HfF4* + SiCl3* → HfF3* + SiCl3F* over Si-terminated HfSi(210), with the axes ordered b < c < a was studied in rev-vdW-DF2 (remark: further bonds break past the saddle), where its Hf–F distance in the transition state, breaking bond equals 2.67 angstrom, its F–Si distance in the transition state, forming bond equals 2.00 angstrom, its ν‡ (magnitude of the imaginary frequency, fixed slab) equals 118 cm⁻¹, its net Bader charge on the adsorbate in the activated complex equals -1.11 e and its ZPE correction to the forward barrier equals -0.01 eV.